Computed values

Sc substituting for Pd (site 1 of 2) in D022 NbPd3 (space group I4/mmm) (1 in 27) was studied in optPBE-vdW, where its D(E) averaged from about 0.4 eV below to about 0.4 eV above EF equals 0.581 states/eV per atom.